DFT results

| Formula | Space group | Method | Result |
|---|---|---|---|
| AuCuZn$_6$ | P-1, no. 2 | r²SCAN | ε$_2$^inter(3 eV) 17; ε$_2$^inter(5 eV) 4.1 |
| GeNbNi | I4/mmm, no. 139 | r²SCAN | ε$_2$^inter(3 eV) 18; ε$_2$^inter(5 eV) 8.8 |
| LaPd2SnSb | P4/nmm | r²SCAN | ε$_2$^inter(0.5 eV) 51; ε$_2$^inter(0.75 eV) 40; ε$_2$^inter(1 eV) 28; ε$_2$^inter(1.25 eV) 20; ε$_2$^inter(1.5 eV) 13; ε$_2$^inter(2 eV) 16 |
| NiPtSi$_4$Y$_2$ | Amm2, no. 38 | r²SCAN | ε$_2$^inter(0.5 eV) 58; ε$_2$^inter(0.75 eV) 36; ε$_2$^inter(1 eV) 26; ε$_2$^inter(1.25 eV) 19; ε$_2$^inter(1.5 eV) 17; ε$_2$^inter(2 eV) 16 |
| Ga$_2$PdRu | P4/mmm, no. 123 | r²SCAN | ε$_2$^inter(0.5 eV) 7.9; ε$_2$^inter(0.75 eV) 17; ε$_2$^inter(1 eV) 17; ε$_2$^inter(1.25 eV) 18; ε$_2$^inter(1.5 eV) 23; ε$_2$^inter(2 eV) 15 |
| V3CrRu4 | Pmmm | r²SCAN | ε$_2$^inter(3 eV) 33; ε$_2$^inter(5 eV) 12 |
| B$_4$BaIr$_4$ | P4$_2$/n, no. 86 | r²SCAN | ε$_2$^inter(3 eV) 16; ε$_2$^inter(5 eV) 9.1 |
| Ba$_2$Cu | I4/mmm, no. 139 | r2SCAN+rVV10 | ε$_2$^inter(3 eV) 8.0; ε$_2$^inter(5 eV) 3.3 |
| Au$_2$Ga$_4$Sc$_3$ | C2/m, no. 12 | r²SCAN | ε$_2$^inter(0.5 eV) 43; ε$_2$^inter(0.75 eV) 28; ε$_2$^inter(1 eV) 40; ε$_2$^inter(1.25 eV) 33; ε$_2$^inter(1.5 eV) 28; ε$_2$^inter(2 eV) 18 |
| NiSeS | P3m1 | r2SCAN+rVV10 | ε$_2$^inter(3 eV) 7.8; ε$_2$^inter(5 eV) 5.6 |
| Rh4Sb | I4/m | r²SCAN | ε$_2$^inter(0.5 eV) 113; ε$_2$^inter(0.75 eV) 86; ε$_2$^inter(1 eV) 71; ε$_2$^inter(1.25 eV) 57; ε$_2$^inter(1.5 eV) 53; ε$_2$^inter(2 eV) 33 |
| AuIr$_2$Sc$_4$ | R-3m, no. 166 | r²SCAN | ε$_2$^inter(3 eV) 11; ε$_2$^inter(5 eV) 10 |
| TaNb6Bi | Pm-3 | r²SCAN | ε$_2$^inter(3 eV) 19; ε$_2$^inter(5 eV) 11 |
| Ga$_2$Zn$_5$ | I4/mmm, no. 139 | r²SCAN | ε$_2$^inter(3 eV) 8.3; ε$_2$^inter(5 eV) 1.3 |
| Ga$_8$Pd$_3$Sr$_3$ | C2/m, no. 12 | r²SCAN | ε$_2$^inter(3 eV) 11; ε$_2$^inter(5 eV) 6.1 |
| MnRh3Zn3 | R-3m | r²SCAN | ε$_2$^inter(3 eV) 14; ε$_2$^inter(5 eV) 6.7 |